First-principles data

formula, symmetry, system, functional, remark, result
a-In-Zn-O (In:Zn = 1:2) containing an O_i defect, -, "at a site where it rests at charge 0 as a peroxide ion, with O bonded to Zn at 1.94 Å, In at 2.29 Å, In at 2.55 Å, and O bonded to Zn at 1.99 Å, In at 2.18 Å", HISS, "a learned potential made the glass; not checked against measurements, and a related check on crystals missed; one site in one model", (2−/0) transition level below the conduction band 1.63 eV; (2−/0) transition level above the valence band 1.49 eV
non-crystalline In–Ga–Zn oxide with [In]:[Ga]:[Zn] = 5:1:3, -, "In atom (bonded to 6 O; 3.83 Å from the defect) at an O vacancy (charge 0; the missing O was bonded to 2 In, 1 Ga and 1 Zn; nearest metals In at 1.6 Å, In at 2.0 Å, Zn at 2.5 Å, Ga at 2.8 Å and Zn at 3.6 Å)", HSE06 on r²SCAN geometries, "such values missed their lab check, which had only other elements; a learned potential made the glass; the sign means little, as η is near 1", ¹¹⁵In C_Q 139 MHz
Si_3≡Si• defect near the interface of the Al₂O₃/SiO₂/Si(001) stack, -, "d = 0.7 Å into Si, interface 4: lower Si(001)/SiO₂", hybrid DFT (HSE06), one site in one model; this method failed its lab check, E − Ev of Si for the vertical 0 → -1 transition 1.13 eV; energy gained by relaxing the defect in charge state -1 from the geometry of charge state 0 0.26 eV; E − Ev of Si for the vertical -1 → 0 transition 0.49 eV; energy gained by relaxing the defect in charge state 0 from the geometry of charge state -1 0.38 eV; mass-weighted distortion ΔQ (0/-1) 3.1 amu^½ Å
Al substituting for Co at the Σ11 (113)[11̄0] symmetric tilt grain boundary in fluorite CoSi₂, -, areal solute density 2.13 atoms/nm², PBEsol + Landauer transport, the same calculation in r2SCAN missed its lab check on pure metals' clean boundaries; may not be converged, impurity-induced excess boundary resistance (resistance × area) 0.31 fΩ m²; area-specific resistance 2.19 fΩ m²; average probability of electron reflection 63.9 %; Landauer–Büttiker conductance per unit area 0.2924 ×10¹⁵ S/m²
H-decorated O vacancy near the interface of amorphous Al₂O₃ on amorphous InGaZnO₄, -, distance from interface 2 into the amorphous InGaZnO₄: 1.6 Å, TASK, one site in one model; the glass itself may hold the carrier; the passivant doesn't stay bonded at the defect; includes a wider rearrangement of the stack; an unsure charge correction; its depth differs with its charge; the same calculation in HSE06 missed its lab check, defect level (+3/+1) above EV of a-InGaZnO₄ 1.93 eV
extra H atom at an interstitial site near the amorphous HfO₂/amorphous InGaZn₄O₇ interface, -, "d = 2.7 Å from interface 1 into a-HfO₂, bonding: 1 O (q = +1), 1 Ga + 1 Zn (q = -1)", DFT (r2SCAN), one site in one model; shallow levels aren't counted, q for E_VBM ≤ EF ≤ E_CBM in a-InGaZn₄O₇ 1 e
quartz (SiO₂), "P3₂21, No. 154", "F–vacancy defect pair (F(O)–V(Si)), charge +1, C1 symmetry, local vibrational mode: the highest of 2 found about its light atoms, an asymmetric O-O-Si stretch, in a phonon gap", DFT (r2SCAN), "its lab check passed, but had no case like this; further local modes may be missing", isotopic shift in harmonic frequency when the defect's ¹⁶O is replaced by ¹⁸O -21.7 cm⁻¹
monoclinic As₂Se₃, "P2₁/c, No. 14", Mg interstitial, hybrid DFT (HSE06), a further charge may be stable; a lower state may be missing; this method missed its lab check, q_max (stable charge states) 2 e; lowest charge state that is stable 0.00 e
gas-phase reaction Mg(guan)2 → Mg(guan) + guan, -, "guan: N,N'-diisopropyl-2-dimethylamidoguanidinato", a collision-limit estimate on PBE0-D3(BJ), not checked against measurements, upper bound on log10(k∞/s⁻¹) at 200 °C -25.3; upper bound on log10(k∞/s⁻¹) at 300 °C -17.1; upper bound on log10(k∞/s⁻¹) at 400 °C -11.3
Nb, -, "W–vacancy defect pair (W(Nb)–V(Nb)), most stable configuration on the diffusion path", RPBE, a rival form or path lies close; the same calculation in PBEsol missed its lab check, lowest eigenvalue of the elastic dipole tensor (positive for lattice expansion) -10.4 eV; intermediate principal elastic dipole component (sign convention: positive = expansive) -10.4 eV; largest principal value of the elastic dipole tensor (positive for lattice expansion) -10.3 eV
Mo(CH₂CHCH₂)* on Mo(321), -, -, rev-vdW-DF2, -, "nearest-neighbour distance from adsorbate Mo to surface Mo 2.40 Å; shortest interfacial C–Mo bond, adsorbate C to surface Mo 2.16 Å; max. C-H bond length (adsorbate) 1.14 Å; C–C bond length in the adsorbate 1.46 Å; Mo–C bond length in the adsorbate 2.48 Å; Mo–H bond length in the adsorbate 2.15 Å"
amorphous Si3N4 with 4.3 NH2 and 4.3 NH per nm², -, "etch step (*N)2SiF2 + HF(g) + NH3(g) → (*N)SiF3 + *NH + NH3(g) (HF breaking the Si-N back bond, with NH3 as the proton's relay; once the site has reacted with 1 HF), at the Si that starts bonded to F at 1.59, F at 1.61, N at 1.73 and N at 1.75 Å, whose 1.75 Å bond breaks, 1.16 nm² cell", HSE06-D3(BJ)//r²SCAN+rVV10, "one patch of a glass that a learned potential made; one site of one small amorphous model; the surface is metastable, as it has a lower form", "computed Eg of the thin slab before reaction, surface states included 4.71 eV; slab HOMO energy vs. vacuum before the reaction step -5.53 eV; energy of the lowest unoccupied state of the initial slab, referenced to vacuum -0.82 eV"